formula; space group; system; method; remark; IP [eV]
CaSb2F12; -; 2D form; DFT (LDA); -; 11.0
FrNa2AsS4; #121; (100) surface plane, 10.8 Å film; HISS; -; 6.6
LuO2; #12; (010) surface plane, 5.3 Å film; DFT-r2SCAN; -; 4.1
Zn3SSeTe; #44; (100) surface plane, 4.0 Å film; DFT-r2SCAN; -; 5.4
BaWN3; #12; (010) surface plane, 5.8 Å film; DFT-r2SCAN; -; 2.7
PbCd2Se3; #15; (010) surface plane, 12.3 Å film; DFT (LDA); -; 4.9
CsRbIn2O2; #8; (010) surface plane, 7.1 Å film; DFT-PBEsol; doubtful: the cells may differ in a second way, such as a distortion that only some of them made, so their differences needn't come from the stated change; 3.4
Pb4SnTe5; I4/mmm; (100) surface, 9.1 Å film; DFT-PBEsol; -; 4.5
RbLi2YCl6; #148; (11-20) surface plane, 9.7 Å film; DFT-HSE06; -; 8.2
Ba2TaN3; C2/c; (001) surface, 6.6 Å film; DFT-HSE06; -; 3.9
scheelite scandium vanadate; -; (001) surface plane, 7.9 Å film; DFT (LDA); -; 8.1
Ba2NF; #166; (10-10) surface plane, 3.4 Å film; HSE03; -; 1.6
BaNbRhO6; #149; (11-20) surface plane, 5.3 Å film; DFT-r2SCAN; -; 6.0
Cs2ThI6; #225; (111) surface plane, 13.7 Å film; DFT-HSE06; -; 6.6
ZnAs2F12; #2; 2D form, 2 layers; DFT-r2SCAN; -; 11.3
HfMoO4; #141; (110) surface plane, 7.0 Å film; DFT-HSE06; -; 4.8